DFT results

Within r²SCAN+rVV10 on rescaled r²SCAN geometries, one iodine atom captured by a single vacancy in aluminum in #225 (remark: not checked against measurements; the small cell strains the interstitial, raising its energy) is found to have a log₁₀ c$_{v}$ for 50% I trapping at 100 °C (c$_{v}$ in vacancies per host atom) of -54.8, a log₁₀ c$_{v}$ for 50% I trapping at 400 °C (c$_{v}$ in vacancies per host atom) of -29.9 and a log₁₀ c$_{v}$ for 50% I trapping at 800 °C (c$_{v}$ in vacancies per host atom) of -18.3.